When intermetallic Ir2CoZn (space group P4mm) is calculated with GGA-PBEsol, the average DOS within approximately ±0.2 eV of the Fermi level is 0.898 states/eV per atom, the mean carrier speed at the Fermi energy is 3.284 10⁵ m/s, the spin polarization around the Fermi energy is -0.18 %, the Hill shear modulus is 125.7 GPa, the Young's modulus (Voigt–Reuss–Hill average) is 321.6 GPa and the stiffness matrix element C11 is 475.6 GPa.
We ran LDA (VWN) on the (001) surface of UMoC2 (space group Pnma) (16.5 Å film) and found that its average DOS within approximately ±0.2 eV of the Fermi level is 1.116 states/eV per atom.
We ran GGA-PBEsol on La2SbO2 (101) (space group I4/mmm) (11.5 Å film) and found that its average DOS within approximately ±0.2 eV of the Fermi level is 0.103 states/eV per atom.
When Heusler ZrPd2In (110) (6.9 Å film) is calculated with LDA (remark: doubtful: the k-mesh, or the interpolation on it, may be too coarse), the average DOS within approximately ±0.2 eV of the Fermi level is 0.577 states/eV per atom.
When Zr2GaC (space group R3m) is calculated with r²SCAN, the average DOS within approximately ±0.2 eV of the Fermi level is 0.317 states/eV per atom and the mean carrier speed at the Fermi energy is 4.984 10⁵ m/s.
We ran GGA-PBEsol on a (0001)-oriented surface of Y2Pt6Si (yttrium platinum silicide) (space group R-3m) (17.3 Å film) and found that its average DOS within approximately ±0.2 eV of the Fermi level is 0.292 states/eV per atom.
When intermetallic Hf2Zn3 (001) (space group Cmcm) (6.3 Å film) is calculated with r²SCAN, the average DOS within approximately ±0.2 eV of the Fermi level is 0.944 states/eV per atom.
When a slab cut parallel to the (10-10) plane of intermetallic Ca2YGa6 (about 13 Å thick ({11-20} on the underlying hexagonal axes), with Cd for the outermost Ca) is calculated with GGA-PBEsol, the average DOS within approximately ±0.2 eV of the Fermi level is 0.532 states/eV per atom.
We ran HSE06 on intermetallic MgPt8 (space group I4/mmm) and found that its average DOS within approximately ±0.2 eV of the Fermi level is 0.696 states/eV per atom.
We ran GGA-PBEsol on a slab cut parallel to the (100) plane of intermetallic TiWCu (about 8 Å thick (on the ordered crystal's own axes), with Ag for the outermost Cu) and found that its average DOS within approximately ±0.2 eV of the Fermi level is 0.913 states/eV per atom, its spin polarization around the Fermi energy is 6.85 % and its maximum site-projected spin moment is 0.223 μ_B.
We ran HSE06 on the (100) surface of Pd8SbP2 (space group C2/m) (3.5 Å film) and found that its average DOS within approximately ±0.2 eV of the Fermi level is 0.511 states/eV per atom.
When intermetallic NiAgAl2 (space group P4/mmm) is calculated with HSE06, the average DOS within approximately ±0.2 eV of the Fermi level is 0.185 states/eV per atom and the mean carrier speed at the Fermi energy is 11.38 10⁵ m/s.
When intermetallic MgYPd4Sn2 (11-20) (space group R-3m) (11.5 Å film) is calculated with r2SCAN+D3(BJ)-ATM, the average DOS within approximately ±0.2 eV of the Fermi level is 0.437 states/eV per atom.
We ran vdW-DF-cx on intermetallic RuIr4Co3 (110) (space group P4/mmm) (3.7 Å film) and found that its average DOS within approximately ±0.2 eV of the Fermi level is 2.041 states/eV per atom, its spin polarization around the Fermi energy is -16.48 % and its maximum site-projected spin moment is 1.588 μ_B.
We ran GGA-PBEsol on Sc2ZrN3 (space group P-3m1) and found that its average DOS within approximately ±0.2 eV of the Fermi level is 0.172 states/eV per atom, its Hill shear modulus is 174.2 GPa, its Young's modulus (Voigt–Reuss–Hill average) is 417.4 GPa, its stiffness matrix element C11 is 463.3 GPa, its stiffness matrix element C12 is 112.6 GPa and its stiffness matrix element C13 is 118.4 GPa.
We ran GGA-PBEsol on a (100)-oriented surface of SrPdAuSi2 (strontium palladium gold silicide) (space group I-4m2) (6.5 Å film) and found that its average DOS within approximately ±0.2 eV of the Fermi level is 0.662 states/eV per atom.